Computed values

[r²SCAN] CoCu2In2 (space group P3m1), on the lattice of CoAu2In2: density of states within about 0.2 eV of the Fermi level = 0.417 states/eV per atom, spin polarisation near the Fermi level = -32.97 %, largest spin moment on one atom = 1.944 μB
[MS-PBEl] Fe2Al3 (space group P-3m1) (remark: not the ground state): density of states within about 0.2 eV of the Fermi level = 0.546 states/eV per atom, spin polarisation near the Fermi level = -53.41 %, largest spin moment on one atom = 2.086 μB